Computed values

Within HSE, MnTiSb2 in P-3m1 (↑↑↓) (remark: doubtful) is found to have an energy relative to the parallel start of 144.9 meV per Mn atom.
MnRh3Ga2 in P-3m1 (+−+− spin arrangement) was studied in GGA-PBEsol (remark: doubtful), where its energy relative to the parallel start equals 23.75 meV per Mn atom.